Compound  Symmetry  Case  Theory  Remark  Result  expt.
monoclinic ordered Ge$_{1.5}$Si$_{1.5}$N$_{4}$  Cc  -  DFT (LDA)  -  electron band mass 0.44 m_e  -
tetragonal KLaZr$_{2}$O$_{6}$  P4/mmm  -  DFT (PBE)  -  lowest optical phonon frequency at Γ (imaginary shown as negative) -86.17 cm⁻¹  -
trigonal ordered Si$_{0.5}$Ge$_{0.5}$  P3m1  at 1 GPa  GLLB-SC  -  hole effective mass (harmonic mean over directions) 0.169 m_e  -
B1 VC  -  -  SCAN  -  mean density of states in a window of roughly ±0.2 eV centred on E$_{F}$ 0.537 states/eV per atom; mean carrier speed at the Fermi energy 4.906 10⁵ m/s; shear modulus (VRH average) 245.5 GPa; Young's modulus E in the Hill approximation 592.6 GPa; elastic tensor component C$_{11}$ 669.6 GPa; elastic tensor component C$_{12}$ 170.8 GPa  shear modulus = 163 GPa (polycrystal, 298 K), Young's modulus = 434 GPa (ceramic, 298 K, self-bonded sintered compact)
Co3In2O2  R-3m  -  DFT (PBEsol)  -  mass density 7.544 g/cc; mean nearest-neighbour (NN) spacing 2.063 Å; lattice constant a 5.098 Å; length of lattice vector c 12.86 Å; mean bond length between the O site and its 3 nearest neighbours 1.858 Å  -
hexagonal CdS  P6$_{3}$/mmc  -  DFT (r2SCAN)  -  energy relative to the P63mc phase 131.1 meV per atom  -
AgCoNiAl3  P3m1  -  PET-OMat-S (machine-learned potential)  without LO-TO splitting  top zone-centre optical mode 321 cm⁻¹  -
double perovskite Ba$_{2}$ZnMoO$_{6}$  -  at 8 GPa  DFT (PBE)  doubtful  total (electronic + ionic) dielectric constant 29  -